Calculated properties

Calculations on HRhS2 [Pmn21] with evGW0@r2SCAN yield a calculated Eg^dir of 1.372 eV.